DFT results

DFT-r2SCAN gives NbCu3 in P4/nmm a calculated electronic band gap of 0.0 eV.
DFT-r2SCAN gives 2H-BaNiO3 in P63/mmc a signed distance to the hull of all other phases (positive above) of -106 meV/atom.
DFT-r2SCAN gives NbNa4O4 in P2/c a shear modulus of 17 GPa and a Young's modulus of 47 GPa.
DFT-r2SCAN predicts that Ru2TiLi in Fm-3m has a density ρ of 8.03 g/cm^3 and a density of states at the Fermi energy of 0.709 per eV per atom.